Crystal & Method & Remark & Result & experimental value \\
\hline
tetragonal NbP (001) contact to monoclinic HfZrO$_{4}$ (001) [ferroelectric hafnia (100)] & r2SCAN+rVV10 with HSE06 band edges & this method failed a lab check: a barrier's change between two metals on one substrate & barrier height Φ$_{Bn}$ 1.80 eV; barrier height Φ$_{Bp}$ 3.92 eV & - \\
interface between a-Sc$_{0.6}$Si$_{0.4}$O$_{1.7}$ and 4H-SiC & r2SCAN with hybrid band edges & a learned potential made the glass; this method failed a lab check: barrier for electrons & conduction-band offset ΔE$_{c}$ (insulator relative to the semiconductor) 1.408 eV & - \\
V$_{3}$Sn/InGaAs$_{2}$ (001) & r2SCAN with HSE06 band edges & this method failed its lab check & barrier height Φ$_{Bn}$ 0.02 eV; barrier height Φ$_{Bp}$ 0.50 eV & - \\
ZrSi/O-terminated diamond (001) & r2SCAN with HSE06 band edges & this method failed its lab check & barrier height Φ$_{Bn}$ 3.52 eV; barrier height Φ$_{Bp}$ 1.78 eV & - \\
NiGa on 4H-SiC(0001) & r2SCAN with HSE06 band edges & this method failed its lab check & barrier height Φ$_{Bn}$ 1.48 eV; barrier height Φ$_{Bp}$ 1.65 eV & - \\
Pd (001) on top of brookite-structured TiO$_{2}$ (001) & r2SCAN+rVV10 with HSE06 band edges & - & barrier height Φ$_{Bn}$ 1.02 eV & Pd on TiO2: Schottky barrier for electrons 0.67 eV (initial value in air, before hydrogen exposure) \\
SnSe monolayer/TiTe$_{2}$ & r2SCAN+rVV10 with HSE06 band edges & this method failed a lab check: a barrier's change between two contacts, against spectra & barrier height Φ$_{Bn}$ 1.405 eV; barrier height Φ$_{Bp}$ 0.14 eV & - \\
Cr (110) on top of SrF$_{2}$ (111) & r2SCAN+rVV10 with HSE06 band edges & - & barrier height Φ$_{Bn}$ 2.33 eV & - \\
Ni (111) on top of β-gallia-structured Ga$_{2}$O$_{3}$ (100) & r2SCAN+rVV10 with HSE06 band edges & - & barrier height Φ$_{Bn}$ 0.54 eV & Ni on Ga2O3: Schottky barrier for electrons 1.13 eV (film, XPS) \\
GaSe monolayer/W (111) & r2SCAN+rVV10 with HSE06 band edges & the sheet didn't stay whole; this method failed a lab check: a barrier's change between two contacts, against spectra & barrier height Φ$_{Bn}$ 1.621 eV; barrier height Φ$_{Bp}$ 1.367 eV & - \\
interface between a-La$_{0.7}$Sc$_{0.3}$O$_{1.09}$N$_{0.27}$ and 4H-SiC & r2SCAN with hybrid band edges & a learned potential made the glass; this method failed a lab check: barrier for electrons & conduction-band offset ΔE$_{c}$ (insulator relative to the semiconductor) 0.105 eV & - \\
rock-salt InTe (100) contact to cubic MgTe$_{2}$ (100) & r2SCAN+rVV10 with HSE06 band edges & this method failed a lab check: a barrier's change between two metals on one substrate & barrier height Φ$_{Bn}$ 0.90 eV; barrier height Φ$_{Bp}$ 0.85 eV & - \\